Crystal  Space group  Method  N(E) within ~0.2 eV of EF [states/eV per atom]
BiCaN  Pmmn  SCAN+rVV10  0.142
Mo3S5Te  P3m1  DFT-HSE06  0.217